First-principles data

## W4SeTe7 (P3m1)
rev-vdW-DF2 results
lattice constant a: 3.505 Å
lattice constant c: 27.98 Å
density: 9.523 g/cm³
mean distance to the nearest neighbour: 2.707 Å
shortest distance from Te to its first shell of neighbours: 2.731 Å
longest distance from Te to its first shell of neighbours: 2.739 Å